DFT (PBEsol) run on chalcopyrite CuInS2 (I-42d), Li substituting for Cu, 1 in 8 finished: substitution energy = -1.70 eV
hybrid DFT (HSE06) run on hexagonal Pt1 Ru3 (P63/mmc, #194), Cu_Ru center, 1 in 18 finished: substitution energy = 0.22 eV
MS0 run on Ni6SiSb (P4/mmm), Bi substituting for Sb, 1 in 4 (remark: doubtful: it includes the strain energy of another functional's geometry) finished: substitution energy = 1.50 eV
hybrid DFT (HSE06) run on monoclinic ordered Sn0.5Si1.5GeC (Pm, #6), Bi_Sn center (site 1 of 2), 1 in 4 (remark: doubtful: it includes the strain energy of another functional's geometry) finished: substitution energy = 1.89 eV
PET-OMat-S (machine-learned potential) run on tetragonal ordered Sn0.25Si0.75 (P-4m2, #115), Bi_Sn center (site 2 of 2), 1 in 6 finished: substitution energy = 1.02 eV
MACE-MPA-0 (machine-learned potential) run on orthorhombic Ag1 Bi1 S4 Sn1 (Imma, #74), Ga_Sn center, 1 in 4 finished: substitution energy = -0.03 eV
hybrid DFT (HSE06) run on tetragonal Ca6 Mg2 Sr1 (P4/mmm, #123), Cd_Ca center (site 2 of 3), 1 in 24 finished: substitution energy = -0.32 eV
DFT (r2SCAN) run on tetragonal Ca6 Se8 Y1 (I4/mmm, #139), Hf_Ca center, 1 in 12 finished: substitution energy = -1.07 eV
hybrid DFT (HSE06) run on monoclinic As3 Ga2 In5 P4 (Cm, #8), S_P center (site 3 of 4), 1 in 12 (remark: doubtful) finished: substitution energy = 0.29 eV
hybrid DFT (HSE06) run on monoclinic Al5 Mo1 (C2/c, #15), Fe_Al center (next to 9 Al and 3 Mo), 1 in 30 (remark: doubtful: it includes the strain energy of another functional's geometry) finished: substitution energy = 0.10 eV
DFT-LDA run on cubic Ir1 Nb3 (Pm-3n, #223), As_Ir center, 1 in 8 (remark: doubtful: it includes the strain energy of another functional's geometry) finished: substitution energy = 0.29 eV
DFT (PBEsol) run on tetragonal P3 Pd4 Sr2 Zn1 (P-4m2, #115), Cd_Pd center (site 1 of 3), 1 in 16 finished: substitution energy = 0.91 eV